{"compound": "amorphous InGaZnO4 of low density (5.24 g/cm³)", "system": "Zn atom (bonded to 4 O; 2.45 Å from the defect) at interstitial H (charge +1; as a hydroxyl; nearest metals Zn at 2.5 Å, In at 2.7 Å, Ga at 3.2 Å, Ga at 3.4 Å and Zn at 3.5 Å)", "method": "r²SCAN", "remark": "such values missed their lab check; a learned potential made the glass", "⁶⁷Zn NMR quadrupolar coupling parameter C_Q [MHz]": 20.5, "electric-field-gradient (EFG) asymmetry η": 0.71}